Simulation summary

Task: estimate the HSE06 (partly with r2SCAN force constants) + T-matrix and Boltzmann transport result for gallium-site boron in corundum-type Ga2O3 (charge +4, B relaxed off the site, no free-carrier scattering, 1e20 defects/cm³, 300 K, relaxation-time approximation) (remark: the same calculation in r2SCAN missed its lab check on dopants that give free carriers; the defect's scattering is probably a little low; rough, as an atom is too loosely held to be harmonic).
Answer: phonon frequency at 50% cumulative lattice thermal conductivity 3.2 THz and phonon MFP Λ at κ_cum/κ_L = 50% 15 nm